Simulation summary

compound, space group, functional, net magnetic moment [μB per atom]
Sr12Fe8O27, P-1, r2SCAN+U, 0.7
Zr4Fe2Ga5, P2/m, r²SCAN, 0.3
Sr3Np2PuN6, C2/m, r²SCAN, 0.8
EuRh2Ge2, I4/mmm, r²SCAN, 1.4
HfCrGa5, P4/mmm, r²SCAN, 0.0
Y2Cr4Zn3C3, C2/c, r²SCAN, 0.0
K3Cu2FeCl9, C2/m, r2SCAN+U, 0.0
Ca2LaZn, P4mm, r²SCAN, 0.0
ScTi5Pd6, Immm, r²SCAN, 0.0
La2NiGeO6, C2/m, r2SCAN+U, 0.0
Zr2Co3Ge, P63/mmc, r²SCAN, 0.0
Sr3Cu2Fe2O5S2, I4/mmm, r²SCAN, 0.0
MgMnSiO4, Pnma, r2SCAN+U, 0.0
Fe2GeI8, C2/m, r2SCAN+U+rVV10, 0.0
Fr2RbHgF6, Fm-3m, r²SCAN, 0.1
Ni14CuGe, Amm2, r²SCAN, 0.5
ZnTiW(PO4)3, R3c, r2SCAN+U, 0.2
CuMnInTe3, Cm, r2SCAN+rVV10, 0.0
TlSr4Fe2O9, Fmm2, r2SCAN+U, 0.0
Ag4CuF5, I4/m, r²SCAN, 0.0
CaCrO3, P-1, r2SCAN+U, 0.4
Ti8NbMo2, C2/m, r²SCAN, 0.0
CoU2O6, P321, r2SCAN+U, 0.1
Co5In, Cmmm, r²SCAN, 1.6
Sr2YCu2GaO7, Ima2, r²SCAN, 0.0
C12H9ClMnN8, P-1, r2SCAN+rVV10, 0.0
NbS2, P63mc, r2SCAN+rVV10, 0.3
Ba2MgAlSi2, Ibam, r²SCAN, 0.1
Ba8As2P3, Cmmm, r2SCAN+rVV10, 0.1
Ba3ZnRu2O9, P63/mmc, r²SCAN, 0.0
La6YIn5, Cmmm, r²SCAN, 0.1
C10H14B2Cl4MnN2O4, P-1, r2SCAN+rVV10, 0.0